DFT results

| formula | system | functional | remark | result |
|---|---|---|---|---|
| free-standing (101) slab of polar orthorhombic (Pca21) Hf0.5Zr0.5O2 with 8 cation layers | polar axis along c, alternating Hf and Zr planes, 1 OH⁻ adsorbed on the positive surface and 1 H⁺ on the negative surface per 37 Å² cell | one-shot HSE06 on r²SCAN+rVV10 orbitals and geometries | this method missed its lab check; sensitive to the arrangement of H; the k-mesh can miss a band edge | bulk-referenced IP on the positive side of the polarization 7.03 eV; depth of the bulk valence band maximum below the vacuum level of the negative polar face 6.88 eV |
| 4-cation-layer rutile (P42/mnm) TiO2(110) slab in vacuum | uncovered surfaces | one-shot HSE06 on r²SCAN+rVV10 orbitals and geometries | this method missed its lab check; the k-mesh can miss a band edge | E_vac − E_VBM(bulk) averaged over both surfaces 8.15 eV |
| free-standing (101) slab of polar orthorhombic (Pca21) HfO2 with 8 cation layers | biaxially strained by -3%, positive and negative faces capped with OH⁻ and H⁺ respectively, 1 of each per 34 Å² cell, polar axis [001] | r²SCAN+rVV10 | not checked against measurements; sensitive to the arrangement of H; the k-mesh can miss a band edge | ionization energy I at the face with positive polarization charge 6.12 eV; ionization potential of the negatively polarized surface 6.04 eV; EA (positive polar face) 1.85 eV; electron affinity (negative polarization face) 1.77 eV; calculated electronic band gap (counting any surface states) 4.27 eV |
| slab model of the antipolar orthorhombic Pbca ZrO2 (211) surface (free-standing, 4 cation layers) | indices defined for lattice constants 10.1, 5.3, 5.1 Å, nothing adsorbed | one-shot HSE06 on r²SCAN+rVV10 orbitals and geometries | this method missed its lab check; the k-mesh can miss a band edge | E_vac − E_VBM(bulk) averaged over both surfaces 8.17 eV |